{"formula": "F diffusion along the coincidence interface of Ir(111) with Si-terminated 3C-SiC(111)", "case": "matched at 4:3 surface cells, rotated by 30°, SiC strained by 1.9% and 1.9%", "xc": "r²SCAN", "remark": "this method missed its lab check; an idealized interface", "vacancy-mediated migration barrier of substitutional F on Ir sites along [1̄01], as an F–vacancy pair [eV]": 3.01, "vacancy-mediated migration barrier of substitutional F on Ir sites along [12̄1], as an F–vacancy pair [eV]": 3.01, "diffusion barrier of interstitial F along [1̄01] [eV]": 0.89, "diffusion barrier of interstitial F along [12̄1] [eV]": 0.89}